[r²SCAN] Ba₃Pb₂BiO₉ (P1̄): number of 6s electrons per bismuth atom in filled states = 1.2, barycentre of the filled part of the Bi 6s band referenced to the Fermi energy = -9.64 eV, number of 6p electrons per bismuth atom in filled states = 1.1, barycentre of the filled part of the Bi 6p band referenced to the Fermi energy = -5.10 eV, number of 2p electrons per oxygen atom in filled states = 5.1, barycentre of the filled part of the O 2p band referenced to the Fermi energy = -3.00 eV
[r²SCAN] Ca₂Cu₃AgGa₄ (P4̄m2): number of 4p electrons per gallium atom in filled states = 2.7, barycentre of the filled part of the Ga 4p band referenced to the Fermi energy = -2.63 eV
[r²SCAN] Mn₄Te₃Se (P6̄m2): number of 4p electrons per selenium atom in filled states = 5.0, centre of gravity of the occupied Se 4p states with respect to the top of the valence band = -3.62 eV
[r²SCAN] K₂PtS₂ (Immm): number of 3p electrons per potassium atom in filled states = 6.0, centre of gravity of the occupied K 3p states with respect to the top of the valence band = -14.15 eV, number of 5d electrons per platinum atom in filled states = 8.7, centre of gravity of the occupied Pt 5d states with respect to the top of the valence band = -2.68 eV, number of 3p electrons per sulfur atom in filled states = 4.9, centre of gravity of the occupied S 3p states with respect to the top of the valence band = -2.93 eV
[r²SCAN] Y₅Si₂Bi (I4/mcm): number of 4d electrons per yttrium atom in filled states = 2.1, barycentre of the filled part of the Y 4d band referenced to the Fermi energy = -1.84 eV, number of 3p electrons per silicon atom in filled states = 3.2, barycentre of the filled part of the Si 3p band referenced to the Fermi energy = -2.24 eV, number of 6s electrons per bismuth atom in filled states = 1.6, barycentre of the filled part of the Bi 6s band referenced to the Fermi energy = -11.47 eV
[r²SCAN] CaAg₂Au (Cmcm): number of 4d electrons per silver atom in filled states = 9.9, barycentre of the filled part of the Ag 4d band referenced to the Fermi energy = -4.71 eV, number of 5d electrons per gold atom in filled states = 9.8, barycentre of the filled part of the Au 5d band referenced to the Fermi energy = -4.59 eV
[r²SCAN] LiCe2O2S2 (C2/m): number of 5d electrons per cerium atom in filled states = 1.4, barycentre of the filled part of the Ce 5d band referenced to the Fermi energy = -3.96 eV, number of 4f electrons per cerium atom in filled states = 1.0, barycentre of the filled part of the Ce 4f band referenced to the Fermi energy = -1.39 eV, number of 2p electrons per oxygen atom in filled states = 4.7, barycentre of the filled part of the O 2p band referenced to the Fermi energy = -4.19 eV
[r²SCAN] RhSbSe (Pmn2₁): number of 4p electrons per selenium atom in filled states = 4.4, barycentre of the filled part of the Se 4p band referenced to the Fermi energy = -3.96 eV
[r²SCAN] SrZrCu4Al2 (P-6m2): number of 4d electrons per zirconium atom in filled states = 3.4, barycentre of the filled part of the Zr 4d band referenced to the Fermi energy = -2.44 eV, number of 3d electrons per copper atom in filled states = 9.7, barycentre of the filled part of the Cu 3d band referenced to the Fermi energy = -3.39 eV, number of 3p electrons per aluminum atom in filled states = 2.8, barycentre of the filled part of the Al 3p band referenced to the Fermi energy = -2.78 eV
[r²SCAN] NaCaTlPb (F-43m): number of 6s electrons per thallium atom in filled states = 1.8, barycentre of the filled part of the Tl 6s band referenced to the Fermi energy = -6.49 eV, number of 6p electrons per thallium atom in filled states = 2.1, barycentre of the filled part of the Tl 6p band referenced to the Fermi energy = -1.71 eV, number of 6s electrons per lead atom in filled states = 1.7, barycentre of the filled part of the Pb 6s band referenced to the Fermi energy = -8.33 eV
[r2SCAN+rVV10] BiSbTe3 (P2/m): number of 6s electrons per bismuth atom in filled states = 2.0, centre of gravity of the occupied Bi 6s states with respect to the top of the valence band = -11.10 eV, number of 6p electrons per bismuth atom in filled states = 2.6, number of 5s electrons per antimony atom in filled states = 1.9, centre of gravity of the occupied Sb 5s states with respect to the top of the valence band = -9.01 eV, number of 5p electrons per antimony atom in filled states = 2.7
[r²SCAN] Pd₂CuAu₄ (C2/m): number of 4d electrons per palladium atom in filled states = 9.5, barycentre of the filled part of the Pd 4d band referenced to the Fermi energy = -2.29 eV, number of 3d electrons per copper atom in filled states = 9.8, barycentre of the filled part of the Cu 3d band referenced to the Fermi energy = -2.16 eV, number of 5d electrons per gold atom in filled states = 9.7, barycentre of the filled part of the Au 5d band referenced to the Fermi energy = -4.29 eV
[r2SCAN+rVV10] Ni₂MnSe₆ (C2/m): number of 3d electrons per nickel atom in filled states = 8.6, barycentre of the filled part of the Ni 3d band referenced to the Fermi energy = -3.01 eV, number of 3d electrons per manganese atom in filled states = 5.3, barycentre of the filled part of the Mn 3d band referenced to the Fermi energy = -3.58 eV, number of 4p electrons per selenium atom in filled states = 4.4, barycentre of the filled part of the Se 4p band referenced to the Fermi energy = -3.47 eV
[r²SCAN] CrFeP2 (Pmc21): number of 3d electrons per chromium atom in filled states = 5.3, barycentre of the filled part of the Cr 3d band referenced to the Fermi energy = -2.41 eV, number of 3d electrons per iron atom in filled states = 7.0, barycentre of the filled part of the Fe 3d band referenced to the Fermi energy = -2.45 eV, number of 3p electrons per phosphorus atom in filled states = 3.5, barycentre of the filled part of the P 3p band referenced to the Fermi energy = -4.84 eV
[r²SCAN] La₅Sn₃N (C2/m): number of 5d electrons per lanthanum atom in filled states = 1.9, barycentre of the filled part of the La 5d band referenced to the Fermi energy = -1.70 eV, number of 4f electrons per lanthanum atom in filled states = 0.2, barycentre of the filled part of the La 4f band referenced to the Fermi energy = -1.25 eV, number of 5s electrons per tin atom in filled states = 1.4, barycentre of the filled part of the Sn 5s band referenced to the Fermi energy = -6.67 eV
[r2SCAN+rVV10] InSb₂Te (C2/m): number of 5s electrons per indium atom in filled states = 1.4, barycentre of the filled part of the In 5s band referenced to the Fermi energy = -5.09 eV, number of 5p electrons per indium atom in filled states = 1.7, number of 5s electrons per antimony atom in filled states = 1.7, barycentre of the filled part of the Sb 5s band referenced to the Fermi energy = -9.25 eV, number of 5p electrons per antimony atom in filled states = 3.2
[r²SCAN] HfV4B2 (Cmmm): number of 5d electrons per hafnium atom in filled states = 3.0, barycentre of the filled part of the Hf 5d band referenced to the Fermi energy = -2.75 eV, number of 3d electrons per vanadium atom in filled states = 4.0, barycentre of the filled part of the V 3d band referenced to the Fermi energy = -1.64 eV, number of 2p electrons per boron atom in filled states = 2.7, barycentre of the filled part of the B 2p band referenced to the Fermi energy = -3.29 eV
[r²SCAN] MgScRhO4 (Imma): number of 3d electrons per scandium atom in filled states = 1.2, centre of gravity of the occupied Sc 3d states with respect to the top of the valence band = -4.44 eV, number of 4d electrons per rhodium atom in filled states = 7.3, centre of gravity of the occupied Rh 4d states with respect to the top of the valence band = -2.55 eV, number of 2p electrons per oxygen atom in filled states = 5.1, centre of gravity of the occupied O 2p states with respect to the top of the valence band = -4.16 eV
[r²SCAN] BiNb₂O₆ (C2/m): number of 2p electrons per oxygen atom in filled states = 4.8, barycentre of the filled part of the O 2p band referenced to the Fermi energy = -5.91 eV
[r2SCAN+U] Ba₂Ti₆O₁₃ (C2/m): number of 5p electrons per barium atom in filled states = 5.9, centre of gravity of the occupied Ba 5p states with respect to the top of the valence band = -13.06 eV, number of 3d electrons per titanium atom in filled states = 2.0, centre of gravity of the occupied Ti 3d states with respect to the top of the valence band = -5.11 eV, number of 2p electrons per oxygen atom in filled states = 5.0, centre of gravity of the occupied O 2p states with respect to the top of the valence band = -4.87 eV
[r²SCAN] CeNi3In6 (Pmmn): number of 5s electrons per indium atom in filled states = 1.1, barycentre of the filled part of the In 5s band referenced to the Fermi energy = -5.73 eV, number of 5p electrons per indium atom in filled states = 2.1, barycentre of the filled part of the In 5p band referenced to the Fermi energy = -3.26 eV
[r2SCAN+rVV10] Rb2ReI2Cl4 (C2/m): number of 4p electrons per rubidium atom in filled states = 6.0, centre of gravity of the occupied Rb 4p states with respect to the top of the valence band = -9.87 eV, number of 5d electrons per rhenium atom in filled states = 5.2, centre of gravity of the occupied Re 5d states with respect to the top of the valence band = -2.78 eV, number of 5p electrons per iodine atom in filled states = 5.4, centre of gravity of the occupied I 5p states with respect to the top of the valence band = -1.42 eV
[r²SCAN] Ta₃Mo (P2₁/m): number of 5d electrons per tantalum atom in filled states = 4.0, barycentre of the filled part of the Ta 5d band referenced to the Fermi energy = -1.93 eV, number of 4d electrons per molybdenum atom in filled states = 5.4, barycentre of the filled part of the Mo 4d band referenced to the Fermi energy = -1.97 eV
[r2SCAN+rVV10] lead zirconate (R3̄): number of 2p electrons per oxygen atom in filled states = 4.9, centre of gravity of the occupied O 2p states with respect to the top of the valence band = -2.53 eV